Simulation summary

[an optimally tuned hybrid with spin-orbit coupling] rhombohedral KScSe2 (R-3m, #166): calculated band gap = 2.75 eV